DFT results

orthorhombic ZrRhPdAg (#47) was studied in PET-MAD-S 1.6 (machine-learned potential), where its lowest optical phonon frequency at Γ (imaginary shown as negative) equals 108.1 cm⁻¹.
tetragonal Ir₃Si (#123) was studied in PBEsol, where its lowest optical phonon frequency at Γ (imaginary shown as negative) equals 59.49 cm⁻¹.
tetragonal Al₂SiTe (#122) (+2.25% shear deformation between [001] and [100]) was studied in r2SCAN, where its lowest optical phonon frequency at Γ (imaginary shown as negative) equals 80.99 cm⁻¹.
NiAs-type BaO (P63/mmc) was studied in PBEsol, where its lowest optical phonon frequency at Γ (imaginary shown as negative) equals 81.78 cm⁻¹, its mean clamped-ion dielectric constant equals 4.663, its mean long-wavelength refractive index equals 2.159 and its birefringence (n_e − n_o) equals 0.060. Experimentally, BaO (Fm-3m) has an electronic permittivity of 4 (square of refractive index). Experimentally, BaO (rock-salt, Fm-3m) has a refractive index of 1.98 (at 589 nm).
Within HSE06, tetragonal SrIrCoSi₂ (#119) is found to have a lowest optical phonon frequency at Γ (imaginary shown as negative) of 139.8 cm⁻¹.
Within PBEsol, cubic Ta₃NbCo₄Ge₄ (#215) (+0.5% [110] uniaxial strain) is found to have a lowest optical phonon frequency at Γ (imaginary shown as negative) of 120.1 cm⁻¹.
Within PBEsol, rhombohedral Sc₂ZnO₄ (#160) (8 GPa) is found to have a lowest optical phonon frequency at Γ (imaginary shown as negative) of 89.19 cm⁻¹ and a basal-plane (⊥ c) lattice thermal conductivity at T = 300 K of 7.222 W/(m·K).
tetragonal Au₂AgZn (#123) (8 GPa) was studied in HSE06, where its lowest optical phonon frequency at Γ (imaginary shown as negative) equals 72.85 cm⁻¹.
Within SevenNet-l3i5 (machine-learned potential), tetragonal TiNb₇ (#123) is found to have a lowest optical phonon frequency at Γ (imaginary shown as negative) of 105.7 cm⁻¹.
InAl4P4As (R3m) (+1% uniaxial strain along [1-100]) was studied in PBEsol, where its lowest optical phonon frequency at Γ (imaginary shown as negative) equals 47.85 cm⁻¹, its mean clamped-ion dielectric constant equals 9.000 and its mean long-wavelength refractive index equals 3.000.
tetragonal Nb₃B₂ (#127) was studied in MACE-MPA-0 (machine-learned potential), where its lowest optical phonon frequency at Γ (imaginary shown as negative) equals 172.8 cm⁻¹.
Within PBEsol, δ-WN (+1.5% shear deformation between [0001] and [1-100]) is found to have a lowest optical phonon frequency at Γ (imaginary shown as negative) of 457.2 cm⁻¹.